{"compound": "trigonal ordered Mg0.5Zn0.5O", "space_group": "P3m1, No. 156", "system": "under uniaxial strain of +4.5% in the [0001] direction, other dimensions fixed", "method": "MACE-MPA-0 (machine-learned potential)", "strain energy [meV/atom]": 13.27, "axial stress under uniaxial loading (tensile positive) [GPa]": 7.602}